LAK on r²SCAN geometries gives an In atom (bonded to 5 O at 2.10 to 2.20 Å) in melt-quenched amorphous InGaZnO4 (quench rate 270 K/ps) (melt-quench model no. 1, without defects) (remark: such values missed their lab check, which had only other elements; a learned potential made the glass) a quadrupole coupling C_Q of ¹¹⁵In of 231 MHz.